Calculated properties

Within PBEsol, Al4PAsSb2 (Cm) (+2% biaxial strain in the (100) plane) is found to have a calculated direct gap E_g,dir of 0.297 eV.

Within PW91, BaTiO3 (Amm2) (-1.5% uniaxial strain along [010]) is found to have a calculated direct gap E_g,dir of 2.330 eV. When unstrained BaTiO3 (P4mm) is measured, the smallest direct gap is 3.05 eV (298 K, optical absorption).

cubic lanthanum oxyfluoride (F-43m, cubic) was studied in PBE, where its calculated direct gap E_g,dir equals 4.870 eV.

tetragonal GeMgO₂ (P4mm, tetragonal) was studied in HSE06@PBE, where its calculated direct gap E_g,dir equals 2.940 eV.

Within HSE06@PBE, zincblende zinc telluride (+2.25% (001) biaxial strain) is found to have a calculated direct gap E_g,dir of 1.971 eV. As measured, unstrained ZnTe (sphalerite, F-43m) has a band gap of 2.25 eV (at Γ).

rhombohedral InO₃Sc (R32, rhombohedral) was studied in WC, where its calculated direct gap E_g,dir equals 2.918 eV.

Within HSEsol, trigonal GaIn₃SSe₃ (P3m1, trigonal) is found to have a calculated direct gap E_g,dir of 1.077 eV.

Within PBE+D3, Ga2PAs (P3m1) is found to have a calculated direct gap E_g,dir of 0.702 eV. Experimentally, GaP0.5As0.5 (alloy, F-43m) has a smallest direct gap of 2.04 eV (polycrystal, 1e+17 carriers per cm³, 300 K, electroreflectance).

monoclinic NbO₈ScTaY (P2, monoclinic) (-3.6% [001] uniaxial strain) was studied in HSE06, where its calculated direct gap E_g,dir equals 5.479 eV.

tetragonal lithium disilicate (I4₁/a, tetragonal) was studied in PBE+D3(BJ), where its calculated direct gap E_g,dir equals 4.283 eV.

barium monoferrite (BaFe2S4) (I4/m) (+0.8% biaxial strain in the (001) plane) was studied in PBE, where its calculated direct gap E_g,dir equals 0.780 eV.

monoclinic zinc metasilicate (C2/m, monoclinic) (-1.5% [010] uniaxial strain) was studied in PW91, where its calculated direct gap E_g,dir equals 2.781 eV.